Calculated properties

compound; case; functional; remark; zero-point correction to the barrier to pass through the sheet from where it lands (from above) [eV]
one S atom on free-standing monolayer h-BN with a 21.8° tilt grain boundary of pentagons and heptagons containing B–B bonds; relaxed defect not equivalent on both faces, the upper face chosen by convention; r²SCAN+rVV10; "bonds of the sheet break open; a lower site may be missing; the atom probably desorbs more easily than it passes"; 0.00
one boron atom on suspended monolayer 1H-WS2 with a single top-side sulfur vacancy; -; r²SCAN+rVV10; "bonds of the sheet break open; only between two bound sites, not for getting free"; -0.01